Crystal & Space group & Case & Functional & Remark & Result \\
\hline
ε1-Cu3Ge & Pmmn & +3% biaxial strain in the (010) plane & PET-OMAD-S (machine-learned potential) & - & total energy per atom referenced to zero strain 11.00 meV atom⁻¹; average in-plane stress (σ$_{xx}$ + σ$_{yy}$)/2 (tensile > 0) 4.723 GPa \\
FeIn & P6/mmm & - & HISS & - & cell volume per atom 19.6 Å³ per atom \\
ZrPt5 & Cmmm & - & rev-vdW-DF2 & doubtful: it includes the strain energy of another functional's geometry & ΔH$_f$ -0.72 eV per atom \\
ScCa2BiO6 & R3 & - & r2SCAN & - & frequency of the lowest Γ-point optical mode (negative values denote imaginary frequencies) 169.8 1/cm; average ε$_∞$ 4.399; zero-frequency electronic refractive index (directional average) 2.098; n$_e$ − n$_o$ -0.028 \\
AlGaSb$_2$ & R3m & 2 + 2 superlattice & HSE06 & - & calculated energy band gap 1.17 eV \\
Cs$_2$MgCdAs$_2$ & P-4m2 & - & BEEF-vdW & - & elastic modulus C$_{13}$ 9.14 GPa; elastic modulus C$_{33}$ 16.46 GPa; elastic modulus C$_{44}$ 9.15 GPa; Poisson's ratio (Voigt–Reuss–Hill average) 0.202; longitudinal acoustic velocity (polycrystalline average) 2.668 km s⁻¹; v$_t$ (polycrystal) 1.631 km s⁻¹ \\
MgCdHgMnO$_4$ & Cm & - & r2SCAN & not the ground state & density ρ 6.559 g/cm³; average distance from each atom to its closest neighbor 2.048 Å; cell parameter a 11.37 Å; length of lattice vector b 3.389 Å; cell length c 6.062 Å; β angle of the conventional unit cell 98.58 ° \\
Nb$_4$S$_7$Se & Cm & - & rVV10 & - & cell volume per atom 20.6 Å³ per atom \\